Calculated properties

Compound & System & Method & Remark & Relative energy (monoclinic phase = 0) [meV per formula unit] \\
\hline
tetragonal (P42/nmc) ZrO2 with Al on 12.5% of the cation sites and W on 6.25% of the cation sites & stress-free, one quasi-random Zr26Al4W2O64 cell & r2SCAN+rVV10 & this method missed its lab check; the tetragonal cell is distorted, and is tetragonal only on average & -11.0 \\